First-principles data

the gas-phase ion-pair formation e⁻ + SnCl2(OH2) → SnCl2⁻ + H2O⁺ + e⁻ was studied in CCSD(T)//ωB97X-D3(BJ) (remark: not checked against measurements), where its thermochemical threshold energy at 0 K equals 11.58 eV.
The reaction Ru(dmpd)2 → C14H21Ru* + H* (by C-H scission; Ru(dmpd)2 = bis(2,4-dimethylpentadienyl)ruthenium) on native oxide of molybdenum, modeled as amorphous MoO3 with 4.1 OH per nm² (1.46 nm² cell, gas at 10 Pa) was studied in transition-state theory on rev-vdW-DF2//r2SCAN+rVV10 (remark: this method missed its lab check on sticking probabilities; a by-product's leaving isn't counted; a structure isn't fully relaxed; from a constrained structure, not a true saddle; includes a surface proton's move; its electronic state is in doubt; one patch of a glass that a learned potential made; the product can fall back, so it assumes a further step that takes 1 s; with estimated vibrations), where its log10 of the net rate per site in s⁻¹, ignoring competing reactions (150 °C) equals -20.0, its log10 of the net rate per site in s⁻¹, ignoring competing reactions (250 °C) equals -19.7, its log10 of the net rate per site in s⁻¹, ignoring competing reactions (350 °C) equals -19.5 and its log10 of the net rate per site in s⁻¹, ignoring competing reactions (450 °C) equals -19.3.
Within RPBE, an isolated W adatom on strained Ta(110) (in-plane εxx = εyy = −1.5%) (remark: not checked against measurements) is found to have a hopping diffusion barrier in the easiest direction of 0.716 eV.
Within PBEsol on HSE06 geometries, the magnesium-vacancy pair (MgZn–VZn) in IGZO (P2/m, no. 10) (Ga and Zn ordered in rows, charge -1, spin 1/2, about C1 symmetry, nucleus: O with 2 Ga at 1.87 to 2.15 Å and 2 Zn at 2.00 to 2.03 Å, 2.53 Å from the atom with the most spin) (remark: this charge is never the stable one) is found to have an isotropic ¹⁷O hyperfine coupling a of -1.90 MHz, an axial ¹⁷O hyperfine coupling b (A∥ = a + 2b) of -13.9 MHz, a quadrupole coupling eQVzz/h of ¹⁷O of -2.58 MHz and a net spin on the atom (in its Voronoi cell) of 0.082 electrons.
Si on La's site next to a vacancy of La in hexagonal La2O3 (P-3m1) (charge -2, atom: O with 1 Si at 1.64 Å and 3 La at 2.55 to 3.21 Å, 1.6 Å from the defect) was studied in PBEsol ΔSCF on r2SCAN geometries (remark: such values missed their lab check), where its core-level O 1s binding-energy shift (relative to the same site in the perfect crystal) equals 0.54 eV and its core-level O 1s binding-energy shift (relative to the mean over O's sites in the perfect crystal) equals 0.67 eV.
the gas-phase reaction Al(C2H5)2F → Al(C2H5)F + C2H5 was studied in ωB97M(2)//PBE0-D3(BJ) (remark: not checked against measurements), where its reaction enthalpy at 298 K equals 325.1 kJ/mol.
The band of the rock of CH3 bonded to N (mixed with the Hf-N stretch of N bonded to two C and Hf; the 4th highest in wavenumber of 4 such; one mode per cell) at the reacting site after the step N-H* + HfCp(NMe2)3 → N-Hf(C5H5)(NMe2)2* + HNMe2 on (0001)-oriented β-Si3N4 with 6.0 NH2 and 6.0 NH surface species per nm² (1.5 nm² cell) was studied in PBEsol (remark: not checked against measurements; the product may have lower forms; less sure, as it couples to atoms that were held), where its infrared intensity (per cell, field normal to the surface) equals 3.1 km/mol.
polar orthorhombic (Pca21) Hf0.5Zr0.5O2 with Al on 6.25% of the cation sites and compensating vacancies on 1.56% of the O sites ((111) film at -2% biaxial strain, one quasi-random Hf15Zr15Al2O63 cell, single domain, axis 1 the long one and 3 along the polarization as counted from fluorite) was studied in r2SCAN (remark: not checked against measurements; the polar phase is strongly distorted), where its piezoelectric constant e33 equals -0.96 C/m², its piezoelectric constant e31 equals -0.32 C/m², its piezoelectric constant e32 equals -1.56 C/m², its piezoelectric constant e15 equals 0.01 C/m² and its piezoelectric constant e24 equals 2.53 C/m².